ωB97M-V/C-PCM//B3LYP-D4 predicts that Si–N bond cleavage by aqueous OH⁻ in the silicon nitride cluster model Si(NHSiH₃)F₂-NHSiH₃ (extra explicit waters: 3, etchant: 1 M, mechanism: associative) (remark: this method missed its lab check) has a Gibbs free energy of association of the separated reactants into the reactant complex at 25 °C of 27.7 kJ/mol, a free energy of TS1 (Si–O formation with H transfer) relative to the isolated reactants at 25 °C of 35.7 kJ/mol, a free energy of intermediate 1 (adduct) at 25 °C with respect to the separated reactants of -52.6 kJ/mol, a free energy of the hydrogen-transfer transition state TS2 with respect to the isolated reactants at 25 °C of 1.6 kJ/mol, a G_rel of intermediate 2 (adduct, 25 °C, reference: reactants at infinite separation) of -2.0 kJ/mol and a ΔG of the product complex vs. separated reactants (25 °C) of -74.9 kJ/mol.
r²SCAN-D4/SMD//B3LYP-D4 gives the oxidation of the Si-Si bond in the silicon cluster model SiF₃-SiH₃ by H₂O₂ in aqueous solution (stepwise oxidative pathway, 1 M etchant, 3 added explicit waters) (remark: this method missed its lab check) a Gibbs free energy of association of the separated reactants into the reactant complex at 25 °C of 23.6 kJ/mol, a relative Gibbs energy of TS1 (Si-O formation, 25 °C, separated reactants taken as zero) of 27.5 kJ/mol, a free energy of intermediate 1 (adduct) at 25 °C with respect to the separated reactants of 22.7 kJ/mol, a G_rel of intermediate 2 (adduct, 25 °C, reference: reactants at infinite separation) of 14.7 kJ/mol, a Gibbs energy of the third transition state relative to the separated reactants (Si-O forms, Si-Si breaks, O-O breaks and H transfer, 25 °C) of 11.2 kJ/mol and a ΔG of the product complex vs. separated reactants (25 °C) of -525.3 kJ/mol.
LC-ωPBE-D3(BJ)/SMD//B3LYP-D4 gives the aqueous cleavage of the Si-Si bond of SiH3-SiH3 (a cluster model of silicon) by H2F3⁻ (3 further explicit waters, etchant at 1 mol/L, associative path) (remark: this method missed its lab check) a Gibbs free energy of association of the separated reactants into the reactant complex at 25 °C of 27.9 kJ/mol, a Gibbs activation energy ΔG‡ of TS1 measured from the separate reactants (2 H transfers with formation of the Si-F bond, 25 °C) of 80.2 kJ/mol, a G_rel of the intermediate (adduct, 25 °C, separated reactants as reference) of 71.4 kJ/mol, a Gibbs free energy change from the separate reactants to transition state 2 (Si–Si bond rupture with 2 H transfers) at 25 °C of 107.3 kJ/mol and a ΔG of the product complex vs. separated reactants (25 °C) of -55.9 kJ/mol.
DLPNO-CCSD(T)/CBS//B3LYP-D4 plus ωB97M-V/SMD solvation gives water-induced Si–Ge bond scission in aqueous SiH₂(OH)-GeH₃ (a molecular model of SiGe) (associative reaction in pure water with 3 more waters included explicitly) (remark: this method missed its lab check) a Gibbs free energy of association of the separated reactants into the reactant complex at 25 °C of 18.2 kJ/mol, a free energy of intermediate 1 (adduct) at 25 °C with respect to the separated reactants of 100.9 kJ/mol, a Gibbs energy of the 2nd intermediate with respect to the infinitely separated reactants at 25 °C (bond ruptured, new group attached to the centre) of 63.9 kJ/mol, a ΔG(separated reactants → TS3) at 25 °C with 2 H transfers in TS3 of 73.6 kJ/mol and a ΔG of the product complex vs. separated reactants (25 °C) of -72.3 kJ/mol.
ωB97M-V/C-PCM//B3LYP-D4 predicts that the aqueous cleavage of the Si-O bond of Si(C3H7)(OH)2-OSiH3 (a cluster model of a low-k film or a silane's monolayer) by HF with H3O⁺ (associative reaction path, 1 M etchant as a preformed complex, 3 added explicit waters) (remark: this method missed its lab check) has a Gibbs free energy of association of the separated reactants into the reactant complex at 25 °C of 15.8 kJ/mol, a Gibbs activation energy ΔG‡ of TS1 measured from the separate reactants (3 H transfers with formation of the Si-F bond, 25 °C) of 65.2 kJ/mol, a free energy of intermediate 1 (adduct) at 25 °C with respect to the separated reactants of 26.8 kJ/mol, a G(TS2, 2 H transfers) − G(separated reactants) at 25 °C of 58.2 kJ/mol, a G_rel of intermediate 2 (adduct, 25 °C, reference: reactants at infinite separation) of 51.2 kJ/mol and a ΔG of the product complex vs. separated reactants (25 °C) of 1.0 kJ/mol.
DLPNO-CCSD(T)/CBS//B3LYP-D4 plus ωB97M-V/SMD solvation predicts that the aqueous oxidation of the Si-Si bond of SiH3-SiH3 (a cluster model of silicon) by H2O2 with HCl (microsolvated by 3 additional waters, 1 M etchant with its components preassociated, oxidation in a single step) (remark: this method missed its lab check) has a Gibbs free energy of association of the separated reactants into the reactant complex at 25 °C of 35.0 kJ/mol, a Gibbs energy of the transition state relative to the separated reactants (2 Si-O bonds form, Si-Si breaks, O-O breaks and H transfer, 25 °C) of 134.0 kJ/mol and a ΔG of the product complex vs. separated reactants (25 °C) of -486.5 kJ/mol.
ωB97M-V/C-PCM//B3LYP-D4 gives the aqueous cleavage of the Si-O bond of Si(CH3)3-OSiH3 (a cluster model of a low-k organosilicate) by water (helped by acetic acid) (reactants plus 3 explicit H2O, etchant conc. 1 M, direct non-adduct route) (remark: this method missed its lab check) a Gibbs free energy of association of the separated reactants into the reactant complex at 25 °C of 31.7 kJ/mol, a Gibbs energy of the transition state relative to the separated reactants (Si-O forms, Si-O breaks and H transfer, 25 °C) of 113.1 kJ/mol and a ΔG of the product complex vs. separated reactants (25 °C) of 42.8 kJ/mol.
ωB97M-V/C-PCM//B3LYP-D4 predicts that the aqueous cleavage of the Si-O bond of Si(OH)3-OB(OH)3⁻ (a cluster model of borosilicate glass) by acid hydrolysis with H3O⁺ (3 further explicit waters, etchant at 1 mol/L, associative path) (remark: this method missed its lab check) has a Gibbs free energy of association of the separated reactants into the reactant complex at 25 °C of -41.7 kJ/mol, a relative Gibbs energy of TS1 (Si-O formation, 25 °C, separated reactants taken as zero) of 14.5 kJ/mol, a G_rel of the intermediate (adduct, 25 °C, separated reactants as reference) of 10.3 kJ/mol, a Gibbs free energy of TS2 (Si–O bond cleavage with 2 H transfers) relative to the separated reactants at 25 °C of 25.3 kJ/mol and a ΔG of the product complex vs. separated reactants (25 °C) of -30.5 kJ/mol.
PBE0-D3(BJ)/SMD//B3LYP-D4 predicts that Si–Si bond rupture in aqueous medium with F⁻ as the etching species (silicon represented by the cluster Si(OH)₃–SiH₃) (no further explicit waters, etchant at 1 mol/L, associative path) (remark: this method missed its lab check; with so few waters the separated reactants lie too high, so the etchant seems too reactive) has a Gibbs free energy of association of the separated reactants into the reactant complex at 25 °C of -47.1 kJ/mol, a relative Gibbs energy of TS1 (Si-F formation, 25 °C, separated reactants taken as zero) of -19.7 kJ/mol, a free energy of intermediate 1 (adduct) at 25 °C with respect to the separated reactants of -44.9 kJ/mol, a Gibbs free energy of TS2 (Si–Si bond cleavage) relative to the separated reactants at 25 °C of -37.6 kJ/mol, a Gibbs energy of the 2nd intermediate with respect to the infinitely separated reactants at 25 °C (bond ruptured, new group attached to the centre) of -51.1 kJ/mol and a ΔG(separated reactants → H-transfer TS3) at 25 °C of -52.2 kJ/mol.
ωB97M-V/C-PCM//B3LYP-D4 predicts that the aqueous cleavage of the Si-Ge bond of Si(OSiH3)2(GeH3)-GeH3 (a cluster model of SiGe under its native oxide) by OH⁻ (3 further explicit waters, etchant at 1 mol/L, associative path) (remark: this method missed its lab check) has a Gibbs free energy of association of the separated reactants into the reactant complex at 25 °C of 48.5 kJ/mol, a free energy of TS1 (Si–O formation with H transfer) relative to the isolated reactants at 25 °C of 35.3 kJ/mol, a free energy of intermediate 1 (adduct) at 25 °C with respect to the separated reactants of -12.0 kJ/mol, a Gibbs energy of the 2nd intermediate with respect to the infinitely separated reactants at 25 °C (bond ruptured, new group attached to the centre) of -49.1 kJ/mol, a ΔG(separated reactants → H-transfer TS3) at 25 °C of -36.0 kJ/mol and a ΔG of the product complex vs. separated reactants (25 °C) of -116.2 kJ/mol.
ωB97M-V/SMD//B3LYP-D4 gives the aqueous cleavage of the Si-N bond of Si(OH)3-NHSiH3 (a cluster model of silicon nitride) by OH⁻ (3 further explicit waters, etchant at 1 mol/L, associative path) (remark: this method missed its lab check) a Gibbs free energy of association of the separated reactants into the reactant complex at 25 °C of -10.8 kJ/mol, a relative Gibbs energy of TS1 (Si-O formation, 25 °C, separated reactants taken as zero) of 35.6 kJ/mol, a free energy of intermediate 1 (adduct) at 25 °C with respect to the separated reactants of 10.3 kJ/mol, a free energy of the hydrogen-transfer transition state TS2 with respect to the isolated reactants at 25 °C of 46.2 kJ/mol, a G_rel of intermediate 2 (adduct, 25 °C, reference: reactants at infinite separation) of 31.2 kJ/mol and a G(TS3, Si-N breaking) − ΣG(isolated reactants) at 25 °C of 32.9 kJ/mol.
ωB97M-V/SMD//B3LYP-D4 predicts that the aqueous oxidation of the Ge-Si bond of GeH-Si at a corner of a ten-atom cage cut from silicon and capped with H, as on a (111) face, with Si elsewhere (a cluster model of SiGe) by HO2⁻ (3 further explicit waters, etchant at 1 mol/L, multistep oxidation) (remark: this method missed its lab check) has a Gibbs free energy of association of the separated reactants into the reactant complex at 25 °C of 24.6 kJ/mol, a relative Gibbs energy of TS1 (Si-O formation, 25 °C, separated reactants taken as zero) of 43.0 kJ/mol, a Gibbs free energy of the intermediate (bond intact) relative to the separated reactants at 25 °C of 4.6 kJ/mol, a Gibbs energy of the second transition state relative to the separated reactants (Ge-O forms, Ge-Si breaks and O-O breaks, 25 °C) of 43.4 kJ/mol and a ΔG of the product complex vs. separated reactants (25 °C) of -385.2 kJ/mol.
PBE0-D3(BJ)/SMD//B3LYP-D4 predicts that the Al–O scission reaction between HBr and a water-solvated aluminum silicate cluster (Al(OH)₂(H₂O)-OSi(OH)₃) (via initial addition of the incoming ligand to the metal, 1 M etchant as a preformed complex, 3 added explicit waters) (remark: this method missed its lab check; includes the metal's uptake of water; the metal may hold too few waters; forms with a further bridge, which can be much lower, were left out) has a Gibbs free energy of association of the separated reactants into the reactant complex at 25 °C of -31.6 kJ/mol, a Gibbs activation energy ΔG‡ of TS1 measured from the separate reactants (3 H transfers with formation of the Al-Br bond, 25 °C) of 7.6 kJ/mol, a G(intermediate) − G(separated reactants) at 25 °C (bond intact, new non-aqua ligand on the metal) of 12.3 kJ/mol, a Gibbs free energy of TS2 (Al–O bond cleavage) relative to the separated reactants at 25 °C of 27.3 kJ/mol and a ΔG of the product complex vs. separated reactants (25 °C) of -1.2 kJ/mol.
r²SCAN-D4/SMD//B3LYP-D4 gives Zn–O bond scission in Zn(OH)(H₂O)₂–OSn(OH)₃ by the OH⁻ ion in water (cluster model of In-, Ga-, Zn- or Sn-based oxides like IGZO or ITO) (3 extra explicit H2O, [etchant] = 1 M, hydrolysis pathway) (remark: this method missed its lab check; includes the metal's uptake of water; the metal may hold too few waters; forms with a further bridge, which can be much lower, were left out) a Gibbs free energy of association of the separated reactants into the reactant complex at 25 °C of -132.2 kJ/mol, a Gibbs energy of activation Δ‡G from separated reactants (zinc–oxygen bond cleavage, T = 25 °C) of -73.9 kJ/mol and a ΔG of the product complex vs. separated reactants (25 °C) of -86.7 kJ/mol.
PBE0-D3(BJ)/SMD//B3LYP-D4 predicts that the aqueous cleavage of the Si-O bond of Si(OH)3-OAl(OH)2(H2O) (a cluster model of a silicate of Al) by HF (3 further explicit waters, etchant at 1 mol/L, associative path) (remark: this method missed its lab check; includes the metal's uptake of water; the metal may hold too few waters; forms with a further bridge, which can be much lower, were left out) has a Gibbs free energy of association of the separated reactants into the reactant complex at 25 °C of -25.6 kJ/mol, a Gibbs activation energy ΔG‡ of TS1 measured from the separate reactants (2 H transfers with formation of the Si-F bond, 25 °C) of 37.8 kJ/mol, a free energy of intermediate 1 (adduct) at 25 °C with respect to the separated reactants of 30.6 kJ/mol, a G_rel of intermediate 2 (adduct, 25 °C, reference: reactants at infinite separation) of 11.8 kJ/mol, a ΔG(separated reactants → H-transfer TS3) at 25 °C of 23.4 kJ/mol and a G(INT3, adduct) − G(separated reactants) at 25 °C of 21.2 kJ/mol.
ωB97M-V/C-PCM//B3LYP-D4 predicts that aqueous-phase Si–O bond scission by HF + H₃O⁺ in the SiO₂ model cluster SiF₃-OSiH₃ (associative reaction path, 1 M etchant as a preformed complex, 3 added explicit waters) (remark: this method missed its lab check) has a Gibbs free energy of association of the separated reactants into the reactant complex at 25 °C of 37.3 kJ/mol, a free energy of TS1 (Si–F formation with H transfer) relative to the isolated reactants at 25 °C of 52.2 kJ/mol, a free energy of intermediate 1 (adduct) at 25 °C with respect to the separated reactants of 43.7 kJ/mol, a free energy of the hydrogen-transfer transition state TS2 with respect to the isolated reactants at 25 °C of 54.1 kJ/mol, a G_rel of intermediate 2 (adduct, 25 °C, reference: reactants at infinite separation) of 40.2 kJ/mol and a G(TS3, Si-O breaking) − ΣG(isolated reactants) at 25 °C of 49.6 kJ/mol.
r²SCAN-D4/SMD//B3LYP-D4 gives Si-Si bond breaking by a pair of HF molecules in water for silicon modeled as a Si(OH)₃-SiH₃ cluster (associative reaction path, 1 M etchant as a preformed complex, 3 added explicit waters) (remark: this method missed its lab check) a Gibbs free energy of association of the separated reactants into the reactant complex at 25 °C of 13.5 kJ/mol, a relative Gibbs energy of TS1 (Si-F formation, 25 °C, separated reactants taken as zero) of 53.4 kJ/mol, a G_rel of the intermediate (adduct, 25 °C, separated reactants as reference) of 24.9 kJ/mol, a Gibbs free energy of TS2 (Si–Si cleavage and H transfer) relative to the separated reactants at 25 °C of 75.3 kJ/mol and a ΔG of the product complex vs. separated reactants (25 °C) of -107.4 kJ/mol.
ωB97M-V/SMD//B3LYP-D4 predicts that the aqueous cleavage of the Si-Cl bond of Si(SiH3)3-Cl (a cluster model of silicon after a halogen's etch) by F⁻ (6 further explicit waters, etchant at 1 mol/L, associative path) (remark: this method missed its lab check) has a Gibbs free energy of association of the separated reactants into the reactant complex at 25 °C of 9.7 kJ/mol, a G_rel of the intermediate (adduct, 25 °C, separated reactants as reference) of -27.6 kJ/mol and a ΔG of the product complex vs. separated reactants (25 °C) of -39.1 kJ/mol.
LC-ωPBE-D3(BJ)/SMD//B3LYP-D4 predicts that the aqueous cleavage of the Si-O bond of Si(OSi(OH)3)2F-OSi(OH)3 (a cluster model of SiO2) by HF2⁻ (extra explicit waters: 3, etchant: 1 M, mechanism: associative) (remark: this method missed its lab check) has a Gibbs free energy of association of the separated reactants into the reactant complex at 25 °C of -9.0 kJ/mol, a free energy of TS1 (Si–F formation with H transfer) relative to the isolated reactants at 25 °C of 43.1 kJ/mol, a free energy of intermediate 1 (adduct) at 25 °C with respect to the separated reactants of 20.1 kJ/mol, a free energy of the hydrogen-transfer transition state TS2 with respect to the isolated reactants at 25 °C of 28.6 kJ/mol, a G_rel of intermediate 2 (adduct, 25 °C, reference: reactants at infinite separation) of 25.9 kJ/mol and a G(TS3, Si-O breaking) − ΣG(isolated reactants) at 25 °C of 41.0 kJ/mol.
r²SCAN-D4/SMD//B3LYP-D4 gives the aqueous cleavage of the Si-H bond of Si(SiH3)3-H (a cluster model of silicon) by HO2⁻ (keeping its O-O bond) (extra explicit waters: 3, etchant: 1 M, mechanism: associative) (remark: this method missed its lab check) a Gibbs free energy of association of the separated reactants into the reactant complex at 25 °C of 24.0 kJ/mol, a relative Gibbs energy of TS1 (Si-O formation, 25 °C, separated reactants taken as zero) of 35.9 kJ/mol, a G_rel of the intermediate (adduct, 25 °C, separated reactants as reference) of 24.4 kJ/mol, a free energy of the second transition state (Si–H bond breaking and hydrogen transfer) with respect to the isolated reactants at 25 °C of 62.2 kJ/mol and a ΔG of the product complex vs. separated reactants (25 °C) of -28.4 kJ/mol.
PBE0-D3(BJ)/SMD//B3LYP-D4 gives the aqueous cleavage of the Zn-O bond of Zn(OH)(H2O)2-OZn(OH)(H2O)2 (a cluster model of an oxide of In, Ga, Zn or Sn, such as IGZO or ITO) by HF with H3O⁺ (via initial addition of the incoming ligand to the metal, 1 M etchant as a preformed complex, 3 added explicit waters) (remark: this method missed its lab check; includes the metal's uptake of water; the metal may hold too few waters; forms with a further bridge, which can be much lower, were left out) a Gibbs free energy of association of the separated reactants into the reactant complex at 25 °C of -101.6 kJ/mol, a relative Gibbs energy of TS1 (Zn-F formation, 25 °C, separated reactants taken as zero) of -88.9 kJ/mol, a G(intermediate) − G(separated reactants) at 25 °C (bond intact, new non-aqua ligand on the metal) of -100.0 kJ/mol, a Gibbs free energy of TS2 (Zn–O bond cleavage) relative to the separated reactants at 25 °C of -71.4 kJ/mol and a ΔG of the product complex vs. separated reactants (25 °C) of -89.0 kJ/mol.
PBE0-D3(BJ)/SMD//B3LYP-D4 gives Si–O bond cleavage in Si(OH)₃-OTi(OH)₃ (titanium silicate cluster model) by OH⁻ in aqueous solution (extra explicit waters: 3, etchant: 1 M, mechanism: associative) (remark: this method missed its lab check; includes the metal's uptake of water; the metal may hold too few waters; forms with a further bridge, which can be much lower, were left out) a Gibbs free energy of association of the separated reactants into the reactant complex at 25 °C of -57.3 kJ/mol, a Gibbs activation energy ΔG‡ of TS1 measured from the separate reactants (2 H transfers with formation of the Si-O bond, 25 °C) of 21.8 kJ/mol, a G_rel of the intermediate (adduct, 25 °C, separated reactants as reference) of -1.6 kJ/mol, a Gibbs free energy of TS2 (Si–O bond cleavage) relative to the separated reactants at 25 °C of 13.3 kJ/mol and a ΔG of the product complex vs. separated reactants (25 °C) of -31.6 kJ/mol.
DLPNO-CCSD(T)/CBS//B3LYP-D4 plus ωB97M-V/SMD solvation predicts that the aqueous cleavage of the Ge-Si bond of Ge(OH)3-SiH3 (a cluster model of SiGe) by OH⁻ (3 further explicit waters, etchant at 1 mol/L, associative path) (remark: this method missed its lab check) has a Gibbs free energy of association of the separated reactants into the reactant complex at 25 °C of 6.3 kJ/mol, a relative Gibbs energy of TS1 (Ge-O formation, 25 °C, separated reactants taken as zero) of 32.3 kJ/mol, a free energy of intermediate 1 (adduct) at 25 °C with respect to the separated reactants of 20.9 kJ/mol, a Gibbs free energy of TS2 (Ge–Si bond cleavage) relative to the separated reactants at 25 °C of 84.9 kJ/mol, a Gibbs energy of the 2nd intermediate with respect to the infinitely separated reactants at 25 °C (bond ruptured, new group attached to the centre) of 78.8 kJ/mol and a ΔG(separated reactants → H-transfer TS3) at 25 °C of 86.6 kJ/mol.
PBE0-D3(BJ)/SMD//B3LYP-D4 gives the aqueous Ge(OH)₃-OSiH₃ + NH₃ reaction (Ge–O cleavage, SiGe oxide cluster model) (extra explicit waters: 3, etchant: 1 M, mechanism: associative) (remark: this method missed its lab check) a Gibbs free energy of association of the separated reactants into the reactant complex at 25 °C of 21.7 kJ/mol, a relative Gibbs energy of TS1 (Ge-N formation, 25 °C, separated reactants taken as zero) of 39.8 kJ/mol, a free energy of intermediate 1 (adduct) at 25 °C with respect to the separated reactants of 12.3 kJ/mol, a free energy of the second transition state (formation of the Ge–O bond) relative to the isolated reactants at 25 °C of 38.4 kJ/mol, a G_rel of intermediate 2 (adduct, 25 °C, reference: reactants at infinite separation) of 37.1 kJ/mol and a ΔG(separated reactants → TS3) at 25 °C with 2 H transfers in TS3 of 67.0 kJ/mol.
PBE0-D3(BJ)/SMD//B3LYP-D4 gives the cleavage of the Si–O bond by aqueous F⁻ in the Si(OH)₃-OSi(OH)₃ cluster model of SiO₂ (extra explicit waters: 2, etchant: 1 M, mechanism: associative) (remark: this method missed its lab check) a Gibbs free energy of association of the separated reactants into the reactant complex at 25 °C of -27.8 kJ/mol, a relative Gibbs energy of TS1 (Si-F formation, 25 °C, separated reactants taken as zero) of 16.9 kJ/mol, a G_rel of the intermediate (adduct, 25 °C, separated reactants as reference) of -2.3 kJ/mol, a Gibbs free energy of TS2 (Si–O bond cleavage) relative to the separated reactants at 25 °C of 38.2 kJ/mol and a ΔG of the product complex vs. separated reactants (25 °C) of 4.4 kJ/mol.
LC-ωPBE-D3(BJ)/SMD//B3LYP-D4 gives the aqueous cleavage of the Si-O bond of Si(CH3)3-OSi(OH)3 (a cluster model of a silylated oxide or low-k film) by water (adduct-free direct route in pure H₂O, 3 explicit waters in addition to the reactants) (remark: this method missed its lab check) a Gibbs free energy of association of the separated reactants into the reactant complex at 25 °C of 8.3 kJ/mol, a transition-state free energy relative to infinitely separated reactants at 25 °C (new Si–O bond forms as old Si–O bond breaks, with 3 H transfers) of 149.2 kJ/mol and a ΔG of the product complex vs. separated reactants (25 °C) of 27.6 kJ/mol.
ωB97M-V/SMD//B3LYP-D4 predicts that H₃O⁺-mediated Y–O bond hydrolysis in Y(OH)F(H₂O)–OY(OH)₂(H₂O) (Y₂O₃ cluster model) in aqueous solution (3 extra explicit H2O, [etchant] = 1 M, hydrolysis pathway) (remark: this method missed its lab check; includes the metal's uptake of water; the metal may hold too few waters; forms with a further bridge, which can be much lower, were left out) has a Gibbs free energy of association of the separated reactants into the reactant complex at 25 °C of -114.3 kJ/mol, a Gibbs energy of activation Δ‡G from separated reactants (yttrium–oxygen bond cleavage, T = 25 °C) of -70.4 kJ/mol and a ΔG of the product complex vs. separated reactants (25 °C) of -82.2 kJ/mol.
LC-ωPBE-D3(BJ)/SMD//B3LYP-D4 predicts that the cleavage of the Si–O bond by H₂O₂ (O–O bond retained) in water for the Si(OSiH₃)₃-OH cluster model of SiO₂ (extra explicit waters: 3, etchant: 1 M, mechanism: associative) (remark: this method missed its lab check) has a Gibbs free energy of association of the separated reactants into the reactant complex at 25 °C of 24.9 kJ/mol, a Gibbs activation energy ΔG‡ of TS1 measured from the separate reactants (3 H transfers with formation of the Si-O bond, 25 °C) of 86.9 kJ/mol, a G_rel of the intermediate (adduct, 25 °C, separated reactants as reference) of 71.4 kJ/mol, a Gibbs free energy of TS2 (Si–O bond cleavage) relative to the separated reactants at 25 °C of 80.0 kJ/mol and a ΔG of the product complex vs. separated reactants (25 °C) of 43.8 kJ/mol.
ωB97M-V/C-PCM//B3LYP-D4 predicts that In–N bond cleavage in In(OH)F(H₂O)-NHIn(OH)₂(H₂O) (a cluster model of InN) by HCl in aqueous solution (via initial addition of the incoming ligand to the metal, 1 M etchant as a preformed complex, 3 added explicit waters) (remark: this method missed its lab check; includes the metal's uptake of water; the metal may hold too few waters; forms with a further bridge, which can be much lower, were left out) has a Gibbs free energy of association of the separated reactants into the reactant complex at 25 °C of -100.7 kJ/mol, a relative Gibbs energy of TS1 (In-Cl formation, 25 °C, separated reactants taken as zero) of -64.0 kJ/mol, a G(intermediate) − G(separated reactants) at 25 °C (bond intact, new non-aqua ligand on the metal) of -124.2 kJ/mol, a Gibbs free energy of TS2 (In–N bond cleavage) relative to the separated reactants at 25 °C of -50.4 kJ/mol and a ΔG of the product complex vs. separated reactants (25 °C) of -97.4 kJ/mol.
LC-ωPBE-D3(BJ)/SMD//B3LYP-D4 predicts that the aqueous cleavage of the Si-H bond of SiH(GeH3)2-H (a cluster model of SiGe) by water (3 further explicit waters, in pure water, direct path with no adduct) (remark: this method missed its lab check) has a Gibbs free energy of association of the separated reactants into the reactant complex at 25 °C of 17.6 kJ/mol, a ΔG‡ vs. separated reactants (Si–O formation, Si–H cleavage, 4 H transfers, 25 °C) of 131.1 kJ/mol and a ΔG of the product complex vs. separated reactants (25 °C) of -27.2 kJ/mol.
LC-ωPBE-D3(BJ)/SMD//B3LYP-D4 gives the cleavage of the Sn–O bond by aqueous F⁻ in the Sn(OH)₃-OSn(OH)₃ cluster model of SnO₂ (microsolvated by 4 extra waters, 1 mol/L etchant, metal binds the entering ligand first) (remark: this method missed its lab check; includes the metal's uptake of water; the metal may hold too few waters; forms with a further bridge, which can be much lower, were left out) a Gibbs free energy of association of the separated reactants into the reactant complex at 25 °C of -81.0 kJ/mol, a Gibbs activation energy ΔG‡ of TS1 measured from the separate reactants (2 H transfers with formation of the Sn-F bond, 25 °C) of -27.7 kJ/mol, a relative Gibbs energy of intermediate 1 (bond intact, new group other than H2O on the metal center, 25 °C, separated reactants = 0) of -59.3 kJ/mol, a G(TS2, 2 H transfers) − G(separated reactants) at 25 °C of -55.7 kJ/mol, a ΔG(separated reactants → Int2) at 25 °C, with the bond still intact and a new ligand other than water on the metal of -96.4 kJ/mol and a G(TS3, Sn-O breaking) − ΣG(isolated reactants) at 25 °C of -55.9 kJ/mol.
PBE0-D3(BJ)/SMD//B3LYP-D4 predicts that the oxidative attack of the HO₂⁻ ion in water on the Si–Si bond of SiHF-Si at a (100)-type edge of the hydrogen-terminated Si10 cage model of silicon (stepwise oxidative pathway, 1 M etchant, 3 added explicit waters) (remark: this method missed its lab check) has a Gibbs free energy of association of the separated reactants into the reactant complex at 25 °C of 21.5 kJ/mol, a G_rel of the intermediate (adduct, 25 °C, separated reactants as reference) of -22.6 kJ/mol, a Gibbs energy at 25 °C of the second activated complex (formation of Si–O, scission of Si–Si and O–O, transfer of hydrogen) taking the separated reactants as zero of -12.1 kJ/mol and a ΔG of the product complex vs. separated reactants (25 °C) of -498.6 kJ/mol.